orthorhombic Ca2Ge; r²SCAN; modulus of rigidity (G): 24 GPa; tensile modulus: 59 GPa